| Formula | Space group | Functional | Remark | Result |
|---|---|---|---|---|
| Sr2GeO4 | #11 | r2SCAN | without LO-TO splitting | top optical phonon 748 cm⁻¹ |
| RbLiGeF6 | #149 | HSE06 | - | volume 15.8 Å³ per atom |